Computed values

Task: estimate the r²SCAN result for TaMoRh8 (Cmmm) (-2% biaxial strain in the (001) plane).
Answer: DOS within ~0.2 eV of E_F 1.016 states/eV per atom, energy difference ΔE with respect to the unstrained lattice 14.52 meV atom⁻¹ and average of the two in-plane principal stresses (tension taken as positive) -8.369 GPa

Q: What does PBEsol+SOC give for NiGaF5 (Immm, no. 71)?
A: The total magnetic moment per atom is 0.3 μ_B/atom.